{"compound": "KGaC₂O₆", "space_group": "R3̄, #148", "method": "DFT-PBEsol", "volume per atom [A^3/atom]": 11.9}
{"compound": "TaNb₂MoS₈", "space_group": "P6̄m2, #187", "system": "uniaxial strain ∥ [11̄00]: +4.5%", "method": "r2SCAN+D3(BJ)", "volume per atom [A^3/atom]": 19.6}
{"compound": "BaCaHf2O6", "space_group": "Pmm2", "method": "DFT-r2SCAN", "crystal density [g/cm³]": 7.450, "mean nearest-neighbour (NN) spacing [Å]": 2.166, "lattice parameter a [Å]": 4.117, "unit-cell edge length b [Å]": 8.217, "c lattice constant [Å]": 4.153, "average distance from the Ca site to its 4 nearest neighbors [Å]": 2.476}
{"compound": "Ba2AgSbO6", "space_group": "I4/m", "method": "AM05", "CBM effective mass [m0]": 2.18}
{"compound": "MgZn4SSe4", "space_group": "R3m", "method": "DFT-PBEsol", "CBM effective mass [m0]": 0.12}
{"compound": "Ti₂Nb₂WRu₃", "space_group": "P4mm, #99", "system": "P4mm ordered phase, 17% dissimilar pairs", "method": "DFT-HSE06", "calculated bandgap [eV]": 0.00}
{"compound": "BaZnSn3", "space_group": "I4mm", "method": "DFT-HSE06", "electronic density of states near the Fermi level (within about 0.2 eV) [states/eV per atom]": 0.300}
{"compound": "CaLa₂SnO₆", "space_group": "R3̄, #148", "method": "WC", "CBM effective mass [m0]": 0.57}
{"compound": "Sc₃In₂N₅", "space_group": "Immm, #71", "method": "PET-MAD-S 1.6 (machine-learned potential)", "lowest Γ-point phonon frequency excluding acoustic modes (imaginary reported as negative) [cm⁻¹]": 114.3}
{"compound": "Zr6Zn7", "space_group": "R-3m", "method": "DFT (LDA)", "electronic density of states near the Fermi level (within about 0.4 eV) [states/eV per atom]": 0.922}
{"compound": "W2Fe3As", "space_group": "P63/mmc", "method": "GAM", "total magnetic moment per atom [μB per atom]": 1.19}
{"compound": "TiV₂SnS₈", "space_group": "P2/m, #10", "method": "BEEF-vdW", "remark": "doubtful: it relaxed to a cell whose proportions differ from the given one's by over 8%", "electronic density of states near the Fermi level (within about 0.4 eV) [states/eV per atom]": 0.516, "spin polarization near the Fermi level [%]": 72.20, "highest spin magnetic moment among all atomic sites [Bohr magnetons]": 1.101}